DFT-r2SCAN predicts that the Si-Y pair (Si_Hf–Y_Hf) in hafnon (HfSiO4) (charge state -1) has a Bader charge of O (one atom 1.2 Å from the defect's centre) of -1.60 e, a Bader charge of O (one atom 1.4 Å from the defect's centre) of -1.60 e, a Bader charge of Si (one atom 1.6 Å from the defect's centre) of 3.18 e, a Bader charge of O (mean over 2 atoms 2.6 Å from the defect's centre, the lower in value of 2 sorts there) of -1.58 e, a Bader charge of O (mean over 2 atoms 2.6 Å from the defect's centre, the higher in value of 2 sorts there) of -1.51 e and a Bader charge of Si (one atom 2.8 Å from the defect's centre) of 3.18 e.